Computed values

## MgZnSe2 [P-4m2], C on Se's site, an ordered alloy
DD-RSH-CAM results
remark: this charge state isn't settled
dNN(C–Se) at q = +4: 1.81 Å
C off-site displacement, q = +4: 2.50 Å
dNN(C–Se) at q = +3: 1.92 Å
C off-site displacement, q = +3: 2.40 Å
dNN(C–Se) at q = +2: 1.86 Å
C off-site displacement, q = +2: 1.42 Å